formula & case & functional & remark & energy change on co-adsorbing the two unreacted molecules (negative means bound) [eV] & E(separated products) − E(separated reactants) [eV] & reaction energy ΔE$_{r}$ (free reactants to adsorbed products, desorption excluded) [eV] & desorption energy of the gas-phase product [eV] \\
\hline
SiO$_{2}$(101) surface in the α-cristobalite phase with a silanol number of 4.9 OH/nm² (single silanols) & etch step (*O)2HfF2 + HF(g) + H2O(g) → (*O)HfF3 + *OH + H2O(g) (HF breaking the Hf-O back bond, with H2O as the proton's relay; once the site has reacted with 1 HF; Hf in place of the reacting Si atom; the site also has a dative bond to *OH), 1.63 nm² slab model & RPBE//r2SCAN+rVV10 & not checked against measurements & -0.67 & -0.14 & -0.36 & 0.22 \\